DFT results

monoclinic magnesium zirconium niobium nitride Mg3Zr2NbN6 (C2/m) was studied in r2SCAN meta-GGA, where its bandwidth of hyperbolic dispersion equals 0.11 eV and its mean imaginary part of the interband dielectric function from 800 to 2500 nm equals 1.5. Within r2SCAN meta-GGA, hexagonal Ca-Al-Sn compound CaAlSn (P63/mmc) is found to have a bandwidth of hyperbolic dispersion of 0.00 eV and a mean imaginary part of the interband dielectric function from 800 to 2500 nm of 5.8. tetragonal nickel platinum germanide Ni2PtGe (I4/mcm) was studied in r2SCAN meta-GGA, where its bandwidth of hyperbolic dispersion equals 0.00 eV and its mean imaginary part of the interband dielectric function from 800 to 2500 nm equals 50. Ho2Pd2In (P4/mbm) was studied in r2SCAN meta-GGA, where its bandwidth of hyperbolic dispersion equals 0.00 eV and its mean imaginary part of the interband dielectric function from 800 to 2500 nm equals 42.